{"compound": "monoclinic InBAl2As4", "space_group": "Pm", "method": "PBE0", "calculated band gap [eV]": 1.93}
{"compound": "ZnCdTe2", "space_group": "P-4m2", "method": "MACE-MPA-0 (machine-learned potential)", "volume [Å³ per atom]": 33.2}
{"compound": "cubic Ag2O", "space_group": "Pn-3m", "system": "+1.2% shear deformation between [001] and [110]", "method": "PBEsol", "lowest optical phonon at the zone centre (negative if imaginary) [cm⁻¹]": 42.28}
{"compound": "austenite (Fe)", "method": "PBE", "density of states within about 0.2 eV of the Fermi level [states/eV per atom]": 1.084, "mean Fermi velocity [10⁵ m/s]": 3.334, "spin polarisation near the Fermi level [%]": -69.92, "largest spin moment on one atom [μB]": 2.670, "measured": "ordered moment = 0.7 μB (fcc, for Fe, metastable fcc phase)"}
{"compound": "rhombohedral PtAgRu3", "space_group": "R3m", "method": "r2SCAN+rVV10", "density of states within about 0.2 eV of the Fermi level [states/eV per atom]": 1.073}
{"compound": "Sc3In2GaN6", "space_group": "R3", "method": "GW (G0W0@PBE)", "calculated smallest direct gap [eV]": 2.241}
{"compound": "trigonal IrCu2", "space_group": "P-3m1", "system": "biaxial ε∥ = -4.5%, (0001) plane", "method": "CHGNet 0.3.0 (machine-learned potential)", "remark": "without LO-TO splitting", "highest zone-center phonon frequency [cm⁻¹]": 208}
{"compound": "trigonal MgZnSe2", "space_group": "P3m1", "method": "PBEsol", "volume [Å³ per atom]": 24.3}